Computed values

| Compound | Case | Functional | Remark | Result |
|---|---|---|---|---|
| NH2NH on (CH3)3CN-precovered Mo(110) (1.7 (CH3)3CN/nm²) | 1.75 nm² cell | RPBE//rev-vdW-DF2 | the same calculation in rev-vdW-DF2 missed its lab check on clean surfaces | E_f (vs. NH3(g), H2(g)) 0.65 eV |
| atomic hydrogen adsorbed on rhodium (111) with CH3C preadsorbed at 4.0 per nm² | 1.01 nm² cell | RPBE//rev-vdW-DF2 | the same calculation in rev-vdW-DF2 missed its lab check on clean surfaces | energy of formation from H2(g) -0.36 eV; E_ads − E_ads(clean surface), positive if weaker 0.01 eV |
| C2* on N-precovered Ru(0001), 5.9 N nm⁻² | 1.02 nm² cell | rev-vdW-DF2 | this method missed its lab check on clean surfaces; the layer rearranges into a higher form than its reference, and a lower one may exist | E_f (vs. CH4(g), H2(g)) 3.81 eV; E_ads − E_ads(clean surface), positive if weaker 0.87 eV |
| N-doped amorphous In-Ga-O (one N_O, In:Ga = 1:1) | at an O site originally bonded to Ga at 2.02 Å, In at 2.09 Å, In at 2.17 Å, In at 2.33 Å, Fermi level at the conduction band minimum, against ½N2 and ½O2 | DD-PBE0 | a learned potential made the glass; not checked against measurements, and a related check on crystals missed; a single hole may be bound too weakly; one site in one model | energy required to form the defect in charge state 0 4.82 eV |